Formula  System  Theory  Remark  Initial-state O 1s binding-energy shift (relative to its element's mean in the defect-free film) [eV]  Initial-state O 1s binding-energy shift (relative to the same atom without the defect) [eV]
amorphous InGaZnO4 with a low mass density of 5.24 g cm⁻³  O atom (bonded to 2 Ga and 1 Zn; 3.91 Å from the defect) at interstitial H (charge +1; as a hydroxyl; nearest metals Zn at 2.5 Å, In at 2.7 Å, Ga at 3.2 Å, Ga at 3.4 Å and Zn at 3.5 Å)  DFT-r2SCAN  not checked against measurements; a learned potential made the glass; without the cell's charged background, about 0.2 eV higher per unit of positive charge; with the core hole its sign may differ  0.45  0.49
amorphous In-Ga-Zn-O (In:Ga:Zn = 2:1:1)  O atom (of a hydroxyl; neighbours Zn at 2.04 Å (which has 4 O), Zn at 2.18 Å (4 O), In at 2.18 Å (6 O); H at 0.989 Å; 0.99 Å from the defect) at interstitial H (charge -1; as a hydroxyl; nearest metals In at 2.5 Å, Zn at 2.5 Å, In at 2.6 Å, In at 2.6 Å and Zn at 2.7 Å)  DFT-r2SCAN  not checked against measurements; a learned potential made the glass; metals trap two of the electrons, and in HSE06 such forms are almost never as stable as charge +1; without the cell's charged background, about 0.2 eV higher per unit of positive charge; with the core hole its sign may differ  1.07  0.48
amorphous In-Ga-Zn-O (In:Ga:Zn = 1:1:4)  O atom (bonded to 3 Zn; to 1 In and 3 Zn without the defect; 2.39 Å from the defect) at interstitial H (charge -1; as a hydroxyl; nearest metals In at 2.4 Å, Zn at 2.5 Å, In at 2.6 Å, Zn at 2.6 Å and Ga at 3.5 Å)  DFT-r2SCAN  not checked against measurements; a learned potential made the glass; it may ionize in a larger cell; metals trap two of the electrons, and in HSE06 such forms are almost never as stable as charge +1; without the cell's charged background, about 0.2 eV higher per unit of positive charge; with the core hole its sign may differ  -0.49  -0.46
amorphous In-Ga-Zn oxide (In:Ga:Zn = 1:1:2)  O atom (bonded to 1 In and 3 Zn; 3.46 Å from the defect) at an O vacancy holding two H (charge +2; as one H on metal and a hydroxyl; the missing O was bonded to 2 In and 2 Zn; nearest metals Zn at 1.8 Å, In at 2.1 Å, In at 2.4 Å, Zn at 3.0 Å and Ga at 3.4 Å)  DFT-r2SCAN  not checked against measurements; a learned potential made the glass; without the cell's charged background, about 0.2 eV higher per unit of positive charge; with the core hole its sign may differ  0.18  0.45
In2O3 (amorphous)  O atom (bonded to 3 In; 3.18 Å from the defect) at an O vacancy holding one H (charge +1; as H on metal; the missing O was bonded to 4 In; nearest metals In at 1.9 Å, In at 2.2 Å, In at 2.3 Å, In at 2.5 Å and In at 3.7 Å)  DFT-r2SCAN  not checked against measurements; a learned potential made the glass; without the cell's charged background, about 0.2 eV higher per unit of positive charge; with the core hole its sign may differ  -0.04  0.14
amorphous In-Ga-Zn-O (In:Ga:Zn = 1:4:1)  O atom (bonded to 3 Ga; 3.65 Å from the defect) at interstitial H (charge -1; as a hydroxyl; nearest metals Ga at 2.4 Å, Ga at 2.4 Å, Ga at 2.4 Å, Ga at 2.5 Å and Ga at 2.8 Å)  DFT-r2SCAN  not checked against measurements; a learned potential made the glass; it may ionize in a larger cell; metals trap two of the electrons, and in HSE06 such forms are almost never as stable as charge +1; without the cell's charged background, about 0.2 eV higher per unit of positive charge; with the core hole its sign may differ  -0.05  0.14
amorphous In-Ga-Zn oxide (In:Ga:Zn = 2:1:3)  O atom (bonded to 2 In and 2 Zn; 3.05 Å from the defect) at an O vacancy (charge 0; the missing O was bonded to 2 In, 1 Ga and 1 Zn; nearest metals Ga at 1.7 Å, In at 2.1 Å, In at 2.4 Å, Zn at 2.7 Å and Zn at 2.9 Å)  DFT-r2SCAN  not checked against measurements; a learned potential made the glass; it may ionize in a larger cell; with the core hole its sign may differ  -0.19  0.17
amorphous indium-zinc oxide (1:2 In:Zn)  O atom (bonded to 2 In and 2 Zn; 3.07 Å from the defect) (the lower in shift of 2 such) at interstitial H (charge -1; as a hydroxyl; nearest metals Zn at 2.4 Å, In at 2.4 Å, In at 2.8 Å, Zn at 3.0 Å and In at 3.0 Å)  DFT-r2SCAN  not checked against measurements; a learned potential made the glass; it may ionize in a larger cell; metals trap two of the electrons, and in HSE06 such forms are almost never as stable as charge +1; without the cell's charged background, about 0.2 eV higher per unit of positive charge; with the core hole its sign may differ  -0.05  -0.20
amorphous In-Ga-Zn-O (In:Ga:Zn = 4:2:3)  O atom (bonded to 2 In and 1 Zn; 2.98 Å from the defect) at an O vacancy holding one H (charge +1; as H on metal; the missing O was bonded to 3 In; nearest metals In at 2.1 Å, In at 2.2 Å, In at 2.4 Å, In at 3.1 Å and In at 3.2 Å)  DFT-r2SCAN  not checked against measurements; a learned potential made the glass; without the cell's charged background, about 0.2 eV higher per unit of positive charge; with the core hole its sign may differ  -0.04  0.29
amorphous gallium-zinc oxide (1:1 Ga:Zn)  O atom (bonded to 2 Ga and 1 Zn; 3.18 Å from the defect) at an O vacancy (charge 0; the missing O was bonded to 2 Ga and 2 Zn; nearest metals Ga at 1.4 Å, Ga at 1.6 Å, Zn at 2.3 Å, Zn at 2.8 Å and Zn at 2.9 Å)  DFT-r2SCAN  not checked against measurements; a learned potential made the glass; with the core hole its sign may differ  -0.60  -0.20
amorphous In-Ga-Zn oxide (In:Ga:Zn = 4:1:1)  O atom (bonded to 4 In; 2.86 Å from the defect) at an O vacancy (charge +2; the missing O was bonded to 3 In and 1 Zn; nearest metals Zn at 2.1 Å, In at 2.4 Å, In at 2.7 Å, In at 2.8 Å and Ga at 3.2 Å)  DFT-r2SCAN  not checked against measurements; a learned potential made the glass; includes a lasting rearrangement of the glass; without the cell's charged background, about 0.2 eV higher per unit of positive charge; with the core hole its sign may differ  -0.09  0.07
amorphous In-Zn oxide (In:Zn = 1:1)  O atom (bonded to 3 In; to 4 In without the defect; 2.15 Å from the defect) at an O vacancy (charge +2; the missing O was bonded to 4 In; nearest metals In at 2.1 Å, In at 2.3 Å, In at 2.3 Å, In at 2.6 Å and Zn at 3.0 Å)  DFT-r2SCAN  not checked against measurements; a learned potential made the glass; without the cell's charged background, about 0.2 eV higher per unit of positive charge; with the core hole its sign may differ  0.46  0.20